First-principles data

crystal & space group & case & functional & remark & substitution energy [eV] \\
\hline
Sc3Pd2Zn7 & C2/m & Cd substituting for Pd, 1 in 6 & r2SCAN+rVV10 & doubtful: it includes the strain energy of another functional's geometry & 0.86 \\
As$_{3}$GaIn$_{5}$P$_{3}$ & No. 25 & Te-for-P substitution (site 3 of 3), site fraction 1/6 & r2SCAN & doubtful & 0.79 \\
Cs$_{2}$Sb$_{2}$Sn & No. 15 & Se-for-Sb substitution, site fraction 1/12 & HSE06 & - & -0.66 \\
Ni & Fm-3m & Pb substituting for Ni, 1 in 27 & PET-OMat-S (machine-learned potential) & - & 1.61 \\